First-principles data

tetragonal MgThGe (I4/mmm, no. 139) by r²SCAN => enthalpy of formation -0.64 eV per atom
tetragonal CaCl₂F₈ (P4/nbm, no. 125) by r²SCAN => density 2.36 g cm⁻³, crystal binding energy relative to isolated atoms 2.66 eV per atom